## Cs2PbSi [I41/a]
r²SCAN results
electronic permittivity by r2SCAN: 7.51

## B2O9Sb4 [P21], gap: HSE06, wavelength: 589, thickness: 500
r2SCAN with independent particles and HSE06's gap, at long wavelengths results
long-wave refractive index by independent particles: 1.67
long-wave birefringence by independent particles: 0.153

## CsF6OW (100) surface [Cm]
r2SCAN+rVV10 results
surface energy: 0.2 J/m²

## HMo2N [I41/amd]
r²SCAN results
formation energy: -0.2 eV per atom

## Al4CN4Zr [R3m]
r²SCAN results
electronic permittivity by r2SCAN: 6.45

## AlGa3O6 [R-3]
r²SCAN results
density: 5.87 g/cm³
energy above competing phases: 19 meV/atom
cohesive energy: 5.26 eV/atom

## BDy3Pb [Pm-3m], gap: HSE06, wavelength: 365, period: 100, width: 30, height: 150
Meep, on PBEsol results
wire-grid extinction ratio at 365 nm: 37.2 dB
wire-grid transmittance at 365 nm: 70 %

## Mg2SnGeSb4 [I-4], (312) surface
r²SCAN results
surface energy: 0.6 J/m²

## In4Tl [I4/m]
r2SCAN+rVV10 results
spin polarisation of the current, negative for the minority spin: 0.00 %
root-mean-square Fermi velocity: 14.19 10⁵ m/s
lowest plasma frequency of any direction: 9.04 eV
resistivity times mean free path: 8.9 10⁻¹⁶ Ω m²
resistivity times mean free path, along the best axis: 8.6 10⁻¹⁶ Ω m²
resistivity times mean free path, along the worst axis: 9.1 10⁻¹⁶ Ω m²

## Zr4P3Te2 [P-3m1], spin-orbit: if heavy
the Boltzmann equation for a metal (r2SCAN, scaled by Ziman's formula, with PBEsol's spin-orbit correction) results
phonon-limited resistivity at 77 K by Ziman's formula in r2SCAN, with any correction for spin-orbit coupling: 13.37 μΩ cm

## AlAuTe2 [Ibam]
r2SCAN+rVV10 results
shear modulus: 15 GPa
Young's modulus: 37 GPa

## columbite-type CaNb2O6
r²SCAN results
bulk modulus: 108 GPa